{"formula": "cubic Ca4Ta6O19", "sg": "I23", "xc": "HSE06", "remark": "without LO-TO splitting", "maximum zone-center phonon frequency (no LO-TO splitting) [1/cm]": 841}
{"formula": "RuOs3Si4", "sg": "R3", "xc": "r2SCAN", "volume per atom [Å³ per atom]": 13.4}
{"formula": "(13-3)-oriented monoclinic MgAlSiP3 surface", "sg": "Cc", "xc": "r2SCAN", "surface energy per unit area [J m⁻²]": 0.90}
{"formula": "monoclinic K2InGaSn4", "sg": "Cc", "xc": "HSE06", "theoretical Eg [eV]": 0.91}